DFT results

We ran PBE on the zirconium vanadium sulfide ZrVS<sub>8</sub> [P422, tetragonal] and found that its volume is 19.0 A^3/atom.
When zinc-blende CdTe [F-43m, cubic] is calculated with revPBE+D3(BJ), the longitudinal sound velocity v<sub>l</sub> (polycrystalline) is 3.214 km s⁻¹, the transverse elastic wave velocity in the polycrystal is 1.467 km s⁻¹ and the Debye temperature from elastic constants is 151.7 K. Experiment gives CdTe (F-43m) a longitudinal speed of sound of 3.08 km/s, a transverse speed of sound of 1.7 km/s (zincblende, 300 K) and a Debye temperature of 163 K (zinc blende, from elastic constants).
When N at the O position in 1T-Li<sub>2</sub>MnO<sub>2</sub> (dopant: N, 25%) is calculated with LAK, the net magnetic moment of the simulation cell (spin only) is 9 Bohr magnetons and the maximum site-projected spin moment is 4.494 Bohr magnetons.
We ran HSE06@PBE on NaAg<sub>2</sub>SbS<sub>4</sub>(100) surface [I-42m, tetragonal] (12.1 Å thick film) and found that its valence band maximum below the vacuum level is 6.16 eV.
We ran WC on Cd<sub>2</sub>PCl(11-20) surface [R3m, rhombohedral] (10.8 Å thick film) and found that its electron affinity (EA) is 4.10 eV.
When a nanosheet of indium gallium sulfide InGaS<sub>2</sub> [P-3m1, trigonal] (2-layer stack) is calculated with PBE+D3(BJ), the conduction-band effective mass is 0.21 m0.
When wurtzite CdS(11-20) surface [P6<sub>3</sub>mc, hexagonal] (6.3 Å thick film) is calculated with revPBE (remark: doubtful: it includes the strain energy of another functional's geometry), the specific surface energy is 0.34 J/m^2.
When the (10-10) surface of InAl2 [P-3m1] (8.0 Å film) is calculated with PBE, the specific surface energy is 0.48 J/m^2.
When the (100) surface of Nb3B2 [P4/mbm] (12.3 Å film) is calculated with LDA, the density of states within about 0.2 eV of the Fermi energy is 0.523 states/eV per atom.
We ran HSE06@PBE on HfSiO4 [F-43m] and found that its calculated minimum direct band gap is 6.398 eV.
When neutral H in an interstitial position in hexagonal close-packed Al (supercell of 48 atoms) is calculated with WC (remark: doubtful), the density of states within about 0.4 eV of the Fermi energy is 0.438 states/eV per atom.
We ran PET-MAD-S 1.6 (machine-learned potential) on the (0001) surface of LiAg3 [P63/mmc] (11.7 Å film) and found that its specific surface energy is 0.78 J/m^2.